| Formula | Space group | Case | Method | Remark | Result | experimental value |
|---|---|---|---|---|---|---|
| LaLuCu$_{2}$O$_{6}$ | R32, #155 | at 4 gigapascals | DFT (r2SCAN) | - | relative volume variation -2.035 % | - |
| HTT La$_{2}$NiO$_{4}$ | - | biaxially strained by +2% in the (001) plane | rVV10 | - | calculated E$_{gap}$ 0.00 eV | unstrained La2NiO4 (K2NiF4 type, I4/mmm): band gap 4.0 eV |
| ordered LiMg$_{0.5}$Cd$_{0.5}$Sb | P-4m2, #115 | - | MACE-MPA-0+D3(BJ) (machine-learned potential) | - | Voigt–Reuss–Hill shear modulus 19.22 GPa; aggregate Young's modulus Y (VRH) 50.68 GPa; single-crystal elastic constant C11 77.48 GPa; single-crystal elastic constant C12 24.27 GPa; single-crystal elastic constant C13 38.43 GPa; single-crystal elastic constant C33 62.42 GPa | - |
| Mg2Sn2STe3 | P4mm | - | LAK | - | E$_{f}$ -0.51 eV per atom | - |
| LiHfCoGe | F-43m, #216 | - | DFT (r2SCAN) | - | single-crystal elastic constant C44 105.7 GPa; Poisson's ratio (Voigt–Reuss–Hill average) 0.252; longitudinal sound velocity v$_{l}$ (polycrystalline) 5.247 km/s; transverse wave speed c$_{T}$ in a polycrystalline solid 3.020 km/s; θ$_{D}$^el 420.6 K | - |
| TiPd2O6 | P-31m | - | hybrid DFT (HSE06) | - | crystal density 6.456 g/cm³; mean distance to the closest neighbouring atom 1.971 angstrom; a-axis lattice constant 4.990 angstrom; unit cell dimension c 4.255 angstrom; avg. NN distance at the Ti site (6 neighbors) 1.976 angstrom | - |
| LaYMn$_{2}$Al$_{6}$ | Fm-3m, #225 | - | PBEsol+SOC | - | D(E) averaged from about 0.2 eV below to about 0.2 eV above E$_{F}$ 0.383 states/eV per atom | - |
| Sb4SSe5 | C2/m | -3.6% biaxial strain in the (001) plane | HSE12s | - | D(E) averaged from about 0.2 eV below to about 0.2 eV above E$_{F}$ 0.144 states/eV per atom | - |
| Cu$_{3}$Cd$_{2}$AsO$_{6}$ | C2/m, #12 | - | r2SCAN+D3(BJ) | - | E$_{f}$ -1.01 eV per atom | - |
| CrZr$_{2}$NbN$_{4}$ | I-4m2, #119 | alternating spin-up and spin-down (110) planes | hybrid DFT (HSE06) | - | net magnetization 0.05 Bohr magnetons per atom | - |
| C6H7NTe3 | P21/m | - | SG4 | doubtful | orientationally averaged effective hole mass (harmonic average) 0.631 m0 | - |
| Cr$_{5}$Ga$_{2}$C$_{3}$ | R-3m, #166 | - | DFT (r2SCAN) | - | E$_{f}$ 0.04 eV per atom | - |